1. cuprous chromite (C2/m, no. 12), at a pressure of 10 GPa: mBJ total magnetic moment per atom 0.0 Bohr magnetons per atom
2. Li6CoCl8 Suzuki phase: GGA-PBE (remark: doubtful) electronic density of states near the Fermi level (within about 0.4 eV) 0.258 states/eV per atom, spin polarisation in the vicinity of the Fermi level -98.25 %